BCl2* dissociation to BCl* + Cl* at the (0001) surface of ruthenium; r2SCAN+rVV10//rev-vdW-DF2 (remark: the same calculation in rev-vdW-DF2 missed its lab check); activation energy from the adsorbed reactant: 0.03 eV
4H-silicon carbide, Ru-on-C substitution (RuC), polytype 4H, quasicubic carbon site, 1×10^20 charge-neutral defects per cm³, mean over all directions; PBEsol (partly with r2SCAN force constants) + T-matrix and Boltzmann transport (remark: the same calculation in r2SCAN missed its lab check; from a small supercell, whose images affect the defect strongly); phononic thermal conductivity kph at 200 K: 192 W m-1 K-1; phononic thermal conductivity kph at 400 K: 116 W m-1 K-1; phononic thermal conductivity kph at 600 K: 85.8 W m-1 K-1
gas-phase reaction CH3C(O)CHO → CH3CO + HCO; r2SCAN+rVV10//PBE0-D3(BJ) (remark: not checked against measurements); molar reaction enthalpy at 298 K: 282.9 kJ mol⁻¹
rhombohedral yttrium oxyfluoride, Ta-on-Y substitution (TaY); r2SCAN with HSE06 band edges; ZPL energy for hole capture by the +1 charge state: 4.55 eV; Franck–Condon relaxation energy on hole trapping by the +1 charge state: 1.37 eV; average phonon energy for hole capture in charge state +1: 69 meV; Huang–Rhys factor (lower bound) for hole capture in the +1 charge state: 20.0; classical NMP hole-capture barrier (initial charge state +1): 1.85 eV; emission bandwidth at 300 K for hole capture by a center of charge +1: 0.77 eV